First-principles data

rev-vdW-DF2//r2SCAN+rVV10 run on CuCl2(001), reaction Cu(dmae)* + Cl* → Cu vacancy + CuCl(dmae)(g) (dmae = 2-dimethylaminoethoxide) at a top Cu atom (originally bonded to 4 Cl), 1.67 nm² cell (remark: not checked against measurements; a lower magnetic state may exist; its electronic state is in doubt) finished: desorption energy of the etch product = 2.55 eV
HSE06 run on Se on Si's site near the interface of pseudomorphic Si0.75Ge0.25 on Si(001), 2.1 Å into the Si0.75Ge0.25 from interface 1, at a site bonded to 4 Si (remark: one site in one model) finished: net spin moment (charge state +2) = 0.00 μB, length of the Se atom's shortest bond, to Si (charge state +2) = 2.501 Å, intrinsic atomic orbital (IAO) charge of the Se atom (charge state +2) = 0.05 e